Computed values

monoclinic AgO by r2SCAN -> percent a-axis strain at 1% volumetric strain 0.15, percent change in lattice parameter b per 1% change in volume 0.71, percentage change in lattice constant c for a volume change of 1% 0.16
Sn<sub>3</sub>Ba<sub>2</sub>O<sub>8</sub> (C2/m, no. 12), n-type carriers by r²SCAN+SOC -> Seebeck coefficient (1e+18 cm⁻³ doping, 300 K) -371 μV/K, Seebeck coefficient (1e+19 cm⁻³ doping, 300 K) -184 μV/K, Seebeck coefficient (1e+20 cm⁻³ doping, 300 K) -54 μV/K
BaGa<sub>2</sub>P<sub>4</sub>O<sub>14</sub> (P-1, no. 2), n-type carriers by r²SCAN+SOC -> Seebeck coefficient (1e+18 cm⁻³ doping, 300 K) -412 μV/K, Seebeck coefficient (1e+19 cm⁻³ doping, 300 K) -220 μV/K, Seebeck coefficient (1e+20 cm⁻³ doping, 300 K) -72 μV/K
InMg<sub>2</sub>AgS<sub>4</sub> (Cm, no. 8) by r2SCAN (remark: signs depend on the cell's orientation) -> electronic contribution to the electro-optic coefficient r31 0.02 pm/V, electronic contribution to the electro-optic coefficient r62 -1.50 pm/V, electronic contribution to the electro-optic coefficient r23 -0.05 pm/V, electronic contribution to the electro-optic coefficient r53 0.02 pm/V, electronic contribution to the electro-optic coefficient r11 -0.15 pm/V, electronic contribution to the electro-optic coefficient r21 -1.49 pm/V
SiSe2 (I-42d) by r²SCAN and r²SCAN+rVV10 (remark: signs depend on the cell's orientation) -> electronic contribution to the electro-optic coefficient r41 -2.63 pm/V, electronic contribution to the electro-optic coefficient r63 -2.67 pm/V
Cu<sub>2</sub>RhZr (I4/mmm, no. 139) by r2SCAN -> electrical resistivity along the a axis at 300 K 11 uOhm cm, electrical resistivity along the c axis at 300 K 19 uOhm cm
AlCr4Se8 (F-43m), at 600 K by r2SCAN -> wavenumber below which vibrational modes carry 50% of the heat current 40 cm⁻¹, wavenumber below which vibrational modes carry 90% of the heat current 90 cm⁻¹
MgGeTeO<sub>6</sub> (P-31c, no. 163), T/K = 600 by r2SCAN -> ω at 50% κ<sub>ph</sub> accumulation (100 nm grains) 113 cm⁻¹, ω at 90% κ<sub>ph</sub> accumulation (100 nm grains) 302 cm⁻¹